Within PBEsol, Co3IrSi4 (space group Pm) is found to have a mean Co-site bond distance (CN = 10) of 2.508 Å. Co2Pd2GeSi3 (space group Pm) was studied in PBE, where its mean Co-site bond distance (CN = 10) equals 2.550 Å. Ni2Co2SiGe3 (space group Pm) was studied in r²SCAN, where its mean Co-site bond distance (CN = 10) equals 2.510 Å. Within PBE, PtCo3SiGe3 (space group Pm) is found to have a mean Co-site bond distance (CN = 10) of 2.588 Å. Ni2PdCoGe4 (space group Pm) was studied in LDA, where its mean Co-site bond distance (CN = 10) equals 2.547 Å. Within PBEsol, CoPdGeSi (space group Pm) is found to have a mean Co-site bond distance (CN = 10) of 2.533 Å. NiCo3Ge2Si2 (space group Pm) was studied in PBEsol, where its mean Co-site bond distance (CN = 10) equals 2.506 Å. PdCo3GeSi3 (space group Pm) was studied in PBEsol, where its mean Co-site bond distance (CN = 10) equals 2.517 Å.